Calculations on hexagonal copper scandium oxide (CuScO2) (P6_3/mmc, hexagonal) (on the lattice of CuInO2) with DFT-LDA yield a second-order elastic constant C33 of 327.4 GPa, a second-order elastic constant C44 of 30.62 GPa, a Poisson's ratio (Hill) of 0.299, a polycrystalline longitudinal sound velocity of 6.453 km/s, a transverse sound velocity vt of the polycrystalline aggregate of 3.457 km/s and a Debye temperature ΘD from the average sound velocity of 485.3 K.

With GGA-PBE, we obtain for rhombohedral GaAl3O6 (R3, rhombohedral) a second-order elastic constant C33 of 413.3 GPa, a second-order elastic constant C44 of 110.4 GPa, a Poisson's ratio (Hill) of 0.260, a polycrystalline longitudinal sound velocity of 9.313 km/s, a transverse sound velocity vt of the polycrystalline aggregate of 5.307 km/s and a Debye temperature ΘD from the average sound velocity of 842.1 K.

With GGA-PBEsol, we obtain for CsGeCl3 (R3m) a second-order elastic constant C33 of 23.45 GPa, a second-order elastic constant C44 of 14.07 GPa, a Poisson's ratio (Hill) of 0.179, a polycrystalline longitudinal sound velocity of 2.865 km/s, a transverse sound velocity vt of the polycrystalline aggregate of 1.791 km/s and a Debye temperature ΘD from the average sound velocity of 191.3 K.

When CuCl (sphalerite, F-43m) is measured, the Debye temperature is 240 K (300 K). When CuCl (zincblende, F-43m) is measured, the Poisson's ratio is 0.396 (Hill average from single-crystal stiffnesses, ultrasonic pulse), the longitudinal speed of sound is 3.512 km/s (Hill average from single-crystal stiffnesses, ultrasonic pulse) and the transverse speed of sound is 1.456 km/s (Hill average from single-crystal stiffnesses, ultrasonic pulse). Calculations on wurtzite copper(I) chloride with PBE+D4 yield a second-order elastic constant C33 of 87.09 GPa, a second-order elastic constant C44 of 9.93 GPa, a Poisson's ratio (Hill) of 0.410, a polycrystalline longitudinal sound velocity of 3.930 km/s, a transverse sound velocity vt of the polycrystalline aggregate of 1.533 km/s and a Debye temperature ΘD from the average sound velocity of 192.6 K.

With GFN1-xTB (tight binding), we obtain for trigonal LiTi3S6 (P-3m1, trigonal) (remark: doubtful: it relaxed to a cell whose proportions differ from the given one's by over 8%) a second-order elastic constant C33 of 83.15 GPa, a second-order elastic constant C44 of 4.86 GPa and a Poisson's ratio (Hill) of 0.328.

Calculations on hexagonal InBNAs (P-6m2, hexagonal) with PBE+D3(BJ) yield a second-order elastic constant C33 of 23.08 GPa, a second-order elastic constant C44 of 1.57 GPa and a Poisson's ratio (Hill) of 0.328.

Calculations on ScGaN2 (P3m1) (on the lattice of InGaN2) with DFT-LDA yield a second-order elastic constant C33 of 226.4 GPa, a second-order elastic constant C44 of 45.28 GPa, a Poisson's ratio (Hill) of 0.308, a polycrystalline longitudinal sound velocity of 7.022 km/s, a transverse sound velocity vt of the polycrystalline aggregate of 3.696 km/s and a Debye temperature ΘD from the average sound velocity of 522.4 K.

Calculations on beta-magnesium chloride (P-3m1, trigonal) with PBEsol+D3 yield a second-order elastic constant C33 of 30.91 GPa, a second-order elastic constant C44 of 7.82 GPa and a Poisson's ratio (Hill) of 0.256.